DFT results

DFT-PBEsol run on supported Ta_5 cluster on bare TiN(111), Ti-terminated, lowest-energy 2D structure, lying flat (remark: includes a change of the slab's own moment; the slab's magnetism may be an artefact) finished: shortest Ta-Ta bond length in the cluster = 2.54 angstrom, distance to the nearest surface Ti atom = 2.50 angstrom, cluster charge by Bader (QTAIM) partitioning = -2.29 e, sum of the Hirshfeld spin moments of the cluster atoms = 0.0 μ_B, binding energy of the cluster to the surface, relative to the free cluster in the same frozen geometry (positive if bound) = 18.30 eV
r2SCAN+rVV10 run on Ta_3 on clean GaN(10-10), lowest-energy 3D or upright configuration finished: shortest Ta-Ta bond length in the cluster = 2.44 angstrom, distance to the nearest surface N atom = 2.08 angstrom, cluster charge by Bader (QTAIM) partitioning = 1.49 e, sum of the Hirshfeld spin moments of the cluster atoms = 1.0 μ_B, binding energy of the cluster to the surface, relative to the free cluster in the same frozen geometry (positive if bound) = 7.52 eV